{"compound": "La2S6O21", "space_group": "P-1", "method": "r²SCAN", "elastic constant (C44) [GPa]": 24.4, "elastic constant (C55) [GPa]": 19.5, "elastic constant (C66) [GPa]": 20.2, "elastic constant (C14) [GPa]": 0.9, "elastic constant (C15) [GPa]": -3.7, "elastic constant (C16) [GPa]": -1.6}
{"compound": "ScRuIrSn", "space_group": "F-43m", "method": "r²SCAN", "absorption of a small sphere in water (400 to 700 nm) [μm²/μm³]": 10, "absorption of a small sphere in water (700 to 1350 nm) [μm²/μm³]": 2.9}
{"compound": "ErBe13", "space_group": "Fm-3c", "method": "r²SCAN", "states at the Fermi level [per eV per atom]": 0.17}
{"compound": "ScNi4Sb", "space_group": "F-43m", "method": "r²SCAN", "plasma frequency [eV]": 1.45, "rms Fermi velocity [×10⁵ m/s]": 1.49, "resistivity times mean free path [×10⁻¹⁶ Ω m²]": 40.6}
{"compound": "Sr2BiAs2", "space_group": "P4/mbm", "method": "r2SCAN+rVV10", "permittivity at 633 nm (ε1)": -6.2, "permittivity at 633 nm (ε2)": 14}
{"compound": "ScZrNi4Al2", "space_group": "P-6m2", "method": "r²SCAN", "remark": "metallic, and in good metals electrons carry most of the heat", "electronic thermal conductivity by Wiedemann Franz at 300 K [W/(m K)]": 23, "bulk over shear modulus": 2.68, "longitudinal sound speed [km/s]": 5.92, "transverse sound speed [km/s]": 2.95, "mean sound speed [km/s]": 3.32, "Debye temperature [K]": 406, "minimum lattice thermal conductivity [W/(m K)]": 1.1}
{"compound": "Ti2MoZn", "space_group": "P4/mmm", "method": "r²SCAN", "states at the Fermi level per eV per atom of its element (Ti 3d)": 1.07, "states at the Fermi level per eV per atom of its element (Mo 4d)": 0.65, "states at the Fermi level per eV per atom of its element (Zn 3d)": 0.022}
{"compound": "CuScSnSe3", "space_group": "P21/m", "method": "r²SCAN", "distance to the next valence band [eV]": 0.00}
{"compound": "Nb14RhZn", "space_group": "Cmmm", "method": "r²SCAN", "plasma frequency [eV]": 4.79, "rms Fermi velocity [×10⁵ m/s]": 4.28, "resistivity times mean free path [×10⁻¹⁶ Ω m²]": 9.83, "lowest plasma frequency [eV]": 4.10, "highest plasma frequency [eV]": 5.83, "resistivity times mean free path along best axis [×10⁻¹⁶ Ω m²]": 6.73}
{"compound": "BaCa4Ag5", "space_group": "P4/mmm", "method": "r²SCAN", "mean Bader basin volume (Ba) [Å³]": 29.1, "mean Bader basin volume (Ca) [Å³]": 15.3, "mean Bader basin volume (Ag) [Å³]": 35.2}
{"compound": "Y2AuGa2", "space_group": "C2/m", "method": "r²SCAN", "nearest neighbours (Au–Ga) [Å]": 2.58, "nearest neighbours (Ga–Ga) [Å]": 2.58, "nearest neighbours (Y–Ga) [Å]": 3.05}
{"compound": "SrInSnBi", "space_group": "Pmmm", "method": "r2SCAN+rVV10", "volume [Å³ per atom]": 29.3}